Computed values

GaCuCaSr (Amm2, #38) | SCAN | N(E) within ~0.2 eV of EF 0.787 states/eV per atom | mean Fermi velocity ⟨vF⟩ 4.273 10⁵ m/s
Co2MnGd2 (Immm, #71) | PBEsol (remark: not the ground state) | N(E) within ~0.2 eV of EF 1.114 states/eV per atom | spin polarization ratio near the Fermi energy -18.27 % | G_VRH 25.32 GPa | Hill Young's modulus EH 69.74 GPa | maximum site-projected spin moment 6.920 μ_B | νH 0.377
NbBrCl (P3m1, #156), on the lattice of VBrCl | HSE06+D3(BJ) (remark: doubtful: a missing or small moment may come from starting with too little spin, or none) | N(E) within ~0.2 eV of EF 0.554 states/eV per atom | mean Fermi velocity ⟨vF⟩ 5.289 10⁵ m/s
NbTiBa2O6 (Fm-3m, #225), at 4 GPa | HSE06 | N(E) within ~0.2 eV of EF 0.184 states/eV per atom
NiPtGe2Si2 (R-3m, #166), +1.2% uniaxial strain along [0001] | LDA | N(E) within ~0.2 eV of EF 0.341 states/eV per atom
In2AuAg (Fm-3m), on the lattice of Mg2AuAg | LDA | N(E) within ~0.2 eV of EF 0.409 states/eV per atom
Ru5Ge (P-3m1, #164) | LDA | N(E) within ~0.2 eV of EF 1.124 states/eV per atom
beta-MoB2 (R-3m) | PBEsol | N(E) within ~0.2 eV of EF 0.309 states/eV per atom